Calculated properties

| compound | system | functional | remark | thermodynamic threshold (T = 0 K) [eV] |
|---|---|---|---|---|
| gas-phase DEA of PdH(hfac) releasing the hfac⁻ anion and neutral PdH | hfac: hexafluoroacetylacetonato | ωB97M-V//ωB97X-D3(BJ) | not checked against measurements | -1.29 |
| the gas-phase dissociative electron attachment e⁻ + SeCl(NiPr2) → SeCl + NiPr2⁻ | - | CCSD(T)//ωB97X-D3(BJ) | not checked against measurements | 1.57 |
| gas-phase ion-pair formation e⁻ + Co(CO)(NO)(NMe3) → Co(NO)(NMe3)⁻ (as loosely held pieces) + CO⁺ + e⁻ | - | r2SCAN-D4//ωB97X-D3(BJ) | not checked against measurements | 16.19 |
| gas-phase ion-pair formation e⁻ + RhCp(vtms)(CO) → Rh(vtms)(CO)⁺ (rearranged) + Cp⁻ + e⁻ | vtms: vinyltrimethylsilane | r2SCAN-D4//ωB97X-D3(BJ) | not checked against measurements | 8.19 |
| gas-phase dissociative electron attachment e⁻ + NbCl4(NHtBu) → NbCl4⁻ + NHtBu | - | ωB97M-V//ωB97X-D3(BJ) | not checked against measurements | -0.14 |
| the gas-phase dissociative ionization e⁻ + Ti(OMe)4(NHMe2) → Ti(OMe)3(NHMe2)⁺ + OCH3 + 2 e⁻ | - | B2GP-PLYP-D3(BJ)//ωB97X-D3(BJ) | not checked against measurements | 8.56 |
| LaCl3⁻ formation from gaseous LaCl3(CO) by electron-induced dipolar dissociation with loss of CO⁺ | - | r2SCAN-D4//ωB97X-D3(BJ) | not checked against measurements | 12.83 |
| electron-attachment-induced dissociation of gaseous MoO2Cl2·THF into MoO2Cl·THF and a free Cl⁻ ion | thf: tetrahydrofuran | r2SCAN-D4//ωB97X-D3(BJ) | not checked against measurements | 0.05 |